{"compound": "Sc2SiS", "system": "(11-20)-oriented film, parent-cubic {110} orientation, thickness of about 7 Å, with replacement of the outermost scandium by yttrium", "method": "HSE06 hybrid DFT", "remark": "doubtful", "DOS within ~0.2 eV of EF [states/eV per atom]": 0.289}
{"compound": "Hf3S2SeTe3", "space_group": "No. 8", "method": "r²SCAN+D3(BJ)", "DOS within ~0.2 eV of EF [states/eV per atom]": 0.091}
{"compound": "Au2Sb", "space_group": "No. 194", "method": "HSE06 hybrid DFT", "DOS within ~0.2 eV of EF [states/eV per atom]": 0.272}
{"compound": "quaternary Heusler MnRhCoSn", "method": "r2SCAN meta-GGA", "DOS within ~0.2 eV of EF [states/eV per atom]": 0.311, "⟨vF⟩ [10⁵ m/s]": 6.564, "spin polarisation of the electronic states near the Fermi level [%]": 40.75, "largest local magnetic moment (spin contribution) [Bohr magnetons]": 3.789}
{"compound": "ReTe2", "system": "(001)-oriented film, thickness ≈ 13 Å, Se substituted for the outermost Te", "method": "r²SCAN+rVV10", "DOS within ~0.2 eV of EF [states/eV per atom]": 0.645}
{"compound": "MnNi2Zn", "space_group": "I4/mmm", "system": "(100) surface, 7.5 Å film", "method": "HSE12s", "remark": "doubtful: the cells may be in different spin or electronic states, so their differences needn't come from the stated change", "DOS within ~0.2 eV of EF [states/eV per atom]": 0.281, "spin polarisation of the electronic states near the Fermi level [%]": -20.19}
{"compound": "CuZnBi", "space_group": "F-43m", "system": "(110) surface, 10.9 Å film", "method": "r2SCAN meta-GGA", "DOS within ~0.2 eV of EF [states/eV per atom]": 0.363}
{"compound": "Co3Cu2Al8", "space_group": "No. 65", "system": "(110) surface plane, 13.1 Å thin film", "method": "HSE06 hybrid DFT", "DOS within ~0.2 eV of EF [states/eV per atom]": 0.308}